adsorbate-free GaAs(111)A in its (2×2) phase, neutral Cd atom on Ga's site, 1.66 nm² supercell | r²SCAN+rVV10 (remark: this method missed its lab check) | segregation energy from the fifth atomic layer to the top atomic layer (negative if favourable) -0.55 eV | segregation energy from the fifth atomic layer to the third atomic layer (negative if favourable) -0.29 eV
clean (11-20)-oriented AlN surface, neutral Mg atom on Al's site, cell area 1.07 nm² | rev-vdW-DF2//r²SCAN+rVV10 (remark: r2SCAN+rVV10 missed its lab check) | segregation energy from the fifth atomic layer to the top atomic layer (negative if favourable) -1.04 eV | segregation energy from the fifth atomic layer to the second atomic layer (negative if favourable) -0.08 eV | segregation energy from the fifth atomic layer to the fourth atomic layer (negative if favourable) 0.00 eV